DFT results

m-hafnium dioxide, In-for-Hf substitution neighboring a La-for-Hf substitution, charge -1, spin 1/2, about C1 symmetry, nucleus: O with 1 O at 2.12 Å and 3 Hf at 2.16 to 2.18 Å, with the most spin by PBEsol on HSE06 geometries (remark: this charge is never the stable one) → ¹⁷O A$_{iso}$ -50.0 MHz, anisotropic ¹⁷O hyperfine coupling constant b (A∥ = a + 2b) -68.8 MHz, e²qQ/h for ¹⁷O -5.97 MHz, net spin within the atom's Voronoi cell 0.434 electrons
alpha-aluminium oxide (space group No. 167), Cd-for-Al substitution, charge +1, spin 1, about C3 symmetry, nucleus: O with 3 Al at 1.88 to 2.01 Å and 1 Cd at 2.15 Å, with the most spin, mean of 3 alike by r2SCAN on HSE06 geometries (remark: in a test radical the isotropic part was over 25% off the all-electron value) → ¹⁷O A$_{iso}$ -20.6 MHz, anisotropic ¹⁷O hyperfine coupling constant b (A∥ = a + 2b) -21.1 MHz
monoclinic zirconium oxide, Mn-for-Zr substitution, charge -1, spin 2, about C1 symmetry, nucleus: O with 3 Zr at 2.07 to 2.13 Å, 2.78 Å from the atom with the most spin by PBEsol on HSE06 geometries → ¹⁷O A$_{iso}$ -2.05 MHz, anisotropic ¹⁷O hyperfine coupling constant b (A∥ = a + 2b) -0.98 MHz, e²qQ/h for ¹⁷O 1.66 MHz, net spin within the atom's Voronoi cell 0.018 electrons